SnZrLi2Se4 [P2/m] by r2SCAN meta-GGA => dip position in the reflection spectrum 510 nm, reflectivity at the bottom of the spectral dip 24 %
CuCaN [P4/mmm] by r2SCAN meta-GGA => dip position in the reflection spectrum 460 nm, reflectivity at the bottom of the spectral dip 27 %
VLaON [P4/nmm] by r2SCAN meta-GGA => dip position in the reflection spectrum 450 nm, reflectivity at the bottom of the spectral dip 30 %
Cu3Zn [I4/mmm] by r2SCAN meta-GGA => dip position in the reflection spectrum 410 nm, reflectivity at the bottom of the spectral dip 38 %
IrCaGe [P4/nmm] by r2SCAN meta-GGA => dip position in the reflection spectrum 410 nm, reflectivity at the bottom of the spectral dip 31 %
Nb4InC2Bi [P-6m2] by r2SCAN meta-GGA => dip position in the reflection spectrum 420 nm, reflectivity at the bottom of the spectral dip 49 %
In4Cu3Sr8N5 [Immm] by r2SCAN meta-GGA => dip position in the reflection spectrum 500 nm, reflectivity at the bottom of the spectral dip 42 %
Sc2Rh4GaAl [P4/mmm] by r2SCAN meta-GGA => dip position in the reflection spectrum 500 nm, reflectivity at the bottom of the spectral dip 31 %
AcZn2AlSi [Imm2] by r2SCAN meta-GGA => dip position in the reflection spectrum 570 nm, reflectivity at the bottom of the spectral dip 53 %
AlRh2Y2 [Immm] by r2SCAN meta-GGA => dip position in the reflection spectrum 500 nm, reflectivity at the bottom of the spectral dip 42 %
Sr2NiCuAl4 [Amm2] by r2SCAN meta-GGA => dip position in the reflection spectrum 620 nm, reflectivity at the bottom of the spectral dip 43 %
Sn4Zn3RhBa2 [P-4m2] by r2SCAN meta-GGA => dip position in the reflection spectrum 720 nm, reflectivity at the bottom of the spectral dip 54 %
YCuZn4 [Pmma] by r2SCAN meta-GGA => dip position in the reflection spectrum 560 nm, reflectivity at the bottom of the spectral dip 56 %
NiFeP [P4/nmm] by r2SCAN meta-GGA => dip position in the reflection spectrum 450 nm, reflectivity at the bottom of the spectral dip 49 %
Cr2Al [I4/mmm] by r2SCAN meta-GGA => dip position in the reflection spectrum 620 nm, reflectivity at the bottom of the spectral dip 50 %
SnCu2Ba [R-3m] by r2SCAN meta-GGA => dip position in the reflection spectrum 390 nm, reflectivity at the bottom of the spectral dip 35 %
IrMoHf2 [P4/mmm] by r2SCAN meta-GGA => dip position in the reflection spectrum 520 nm, reflectivity at the bottom of the spectral dip 48 %
Al5Au3Y2 [Ibam] by r2SCAN meta-GGA => dip position in the reflection spectrum 500 nm, reflectivity at the bottom of the spectral dip 47 %
anti-Th3P4-type Pr4As3 by r2SCAN+rVV10 => dip position in the reflection spectrum 470 nm, reflectivity at the bottom of the spectral dip 33 %
Nb2CuZn [P4/mmm] by r2SCAN meta-GGA => dip position in the reflection spectrum 550 nm, reflectivity at the bottom of the spectral dip 49 %
Co2FeSc3 [P4/mmm] by r2SCAN meta-GGA => dip position in the reflection spectrum 620 nm, reflectivity at the bottom of the spectral dip 42 %
Rh5Te8 [P-3m1] by r2SCAN meta-GGA => dip position in the reflection spectrum 520 nm, reflectivity at the bottom of the spectral dip 48 %
AuZrMg [P6_3/mmc] by r2SCAN meta-GGA => dip position in the reflection spectrum 510 nm, reflectivity at the bottom of the spectral dip 46 %
Ca2LaCu4Si4 [Immm] by r2SCAN meta-GGA => dip position in the reflection spectrum 520 nm, reflectivity at the bottom of the spectral dip 42 %
WTi2Si2 [P4/mbm] by r2SCAN meta-GGA => dip position in the reflection spectrum 460 nm, reflectivity at the bottom of the spectral dip 47 %
Pb13Rh4Sr3 [Pm-3n] by r2SCAN meta-GGA => dip position in the reflection spectrum 430 nm, reflectivity at the bottom of the spectral dip 54 %
ZnCu3La2 [Fmmm] by r2SCAN meta-GGA => dip position in the reflection spectrum 430 nm, reflectivity at the bottom of the spectral dip 42 %
Al3Zr3C [Fd-3m] by r2SCAN meta-GGA => dip position in the reflection spectrum 670 nm, reflectivity at the bottom of the spectral dip 44 %
SrMg2Zn9 [R-3m] by r2SCAN meta-GGA => dip position in the reflection spectrum 690 nm, reflectivity at the bottom of the spectral dip 68 %
Ag2SrAs2 [P4/nmm] by r2SCAN meta-GGA => dip position in the reflection spectrum 600 nm, reflectivity at the bottom of the spectral dip 29 %
Ga3MgSc [Cmcm] by r2SCAN meta-GGA => dip position in the reflection spectrum 530 nm, reflectivity at the bottom of the spectral dip 58 %
Sn5Pt2 [R-3m] by r2SCAN meta-GGA => dip position in the reflection spectrum 660 nm, reflectivity at the bottom of the spectral dip 63 %